First-principles data

| Crystal | System | Theory | Remark | E$_{form}$ (E$_F$ at midgap) [eV] | Defect charge state q (E$_F$ at midgap) [e] |
|---|---|---|---|---|---|
| CdTe | Cr$_\text{Cd}$ center, using elemental reference phases for the atomic chemical potentials | r2SCAN+rVV10 with HSE06 band edges | not checked against measurements | 1.17 | 0.00 |